Computed values

amorphous mixed oxide of indium, gallium and zinc in the atomic proportions 1:3:6, O atom (bonded to 1 In, 1 Ga and 2 Zn; 3.78 Å from the defect) at interstitial H (charge -1; as a hydroxyl; nearest metals Zn at 2.6 Å, Zn at 2.6 Å, Zn at 2.6 Å, Ga at 2.6 Å and Zn at 2.8 Å) | LAK on r2SCAN geometries (remark: such values missed their lab check; a learned potential made the glass; it may ionize in a larger cell; metals trap two of the electrons, and in HSE06 such forms are almost never as stable as charge +1; includes a lasting rearrangement of the glass) | ¹⁷O QCC (C_Q): 1.83 MHz
amorphous mixed oxide of indium, gallium and zinc in the atomic proportions 1:4:1, O atom (bonded to 1 In, 1 Ga and 1 Zn at 1.82 to 2.10 Å), quenched, defect-free, sample ID 7 | r2SCAN (remark: such values missed their lab check; a learned potential made the glass) | ¹⁷O QCC (C_Q): 5.71 MHz | EFG asymmetry parameter η: 0.36
amorphous mixed oxide of indium, gallium and zinc in the atomic proportions 2:1:3, O atom (bonded to 1 In and 4 Zn; 3.70 Å from the defect) at interstitial H (charge +1; as a hydroxyl; nearest metals Zn at 2.4 Å, Zn at 2.5 Å, Zn at 2.6 Å, Ga at 2.9 Å and Zn at 3.2 Å) | r2SCAN (remark: such values missed their lab check; a learned potential made the glass; includes a lasting rearrangement of the glass; the sign means little, as η is near 1) | ¹⁷O QCC (C_Q): 1.12 MHz | EFG asymmetry parameter η: 0.91
amorphous In-Zn oxide (In:Zn = 2:1), O atom (bonded to 2 In and 2 Zn; 3.13 Å from the defect) at an O vacancy holding two H (charge 0; as two H on metals; the missing O was bonded to 4 In; nearest metals In at 1.9 Å, In at 2.1 Å, In at 2.4 Å, In at 2.6 Å and In at 3.4 Å) | HSE06 on r2SCAN geometries (remark: such values missed their lab check; a learned potential made the glass) | ¹⁷O QCC (C_Q): 2.38 MHz
non-crystalline In-Ga oxide of metal composition In:Ga = 2:1, O atom (bonded to 3 In and 1 Ga; to 2 In and 1 Ga without the defect; 3.33 Å from the defect) at an O vacancy holding one H (charge -1; as H on metal; the missing O was bonded to 3 In and 1 Ga; nearest metals In at 1.9 Å, Ga at 2.1 Å, In at 2.1 Å, In at 2.6 Å and In at 3.3 Å) | r2SCAN (remark: such values missed their lab check; a learned potential made the glass; the structure isn't a minimum in HSE06; it may ionize in a larger cell; metals trap two of the electrons, and in HSE06 such forms are almost never as stable as charge +1) | ¹⁷O QCC (C_Q): 3.61 MHz | EFG asymmetry parameter η: 0.59